Simulation summary

crystal & space group & case & functional & result \\
\hline
L12 NbCo3 & Pm-3m, cubic & -3% biaxial strain in the (001) plane, other dimensions held & PBE & min. optical phonon freq. at Γ (imag. as negative) 194.4 cm⁻¹ \\
ZnPb3 & Fm-3m, cubic & - & PBE & density of electronic states g(E) within roughly 0.2 eV on either side of the Fermi level 0.488 states/eV per atom; average band velocity magnitude at EF 10.06 10⁵ m/s \\
α-quartz SiO2 & P3221 & +0.75% uniaxial strain along [0001] & PBEsol & average Poisson strain -0.064 % \\
antiperovskite Fe3NiN & - & - & LDA & density of electronic states g(E) within roughly 0.2 eV on either side of the Fermi level 1.254 states/eV per atom; spin polarization ratio near the Fermi energy -43.89 %; highest spin moment of any atom 1.552 Bohr magnetons \\